Simulation summary

Crystal; Space group; Theory; Result
LiCaAs; Pnma; the RPA on formation and cohesion (on r²SCAN's orbitals); RPA cohesive energy 3.12 eV/atom
tetragonal Ni₄SrB₄; P4₂/n; DFT (r2SCAN); cell volume per atom 10.8 Å^3/atom